DFT results

crystal  symmetry  theory  average volume per atom [Å3/atom]
tetragonal C₁₀H₄Cl₄O₂  #88  r2SCAN+rVV10  14.5